Computed values

- half-Heusler YPdBi in F-43m, (111) surface, ending in Bi over Pd: r2SCAN meta-GGA E_vac − E_F 4.9 eV
- ZnMgY in P-62m, (11-20) face, outermost layer 2 Mg, subsurface 3 Zn: r2SCAN meta-GGA E_vac − E_F 3.6 eV
- Hf3MgN4 in Pm-3m, (100) face, outermost layer Hf2N2, subsurface MgHfN2: r2SCAN meta-GGA E_vac − E_F 1.9 eV
- AgCaBa in P2_1/c, (001) face, outermost layer Ca, subsurface Ba: r2SCAN meta-GGA E_vac − E_F 2.5 eV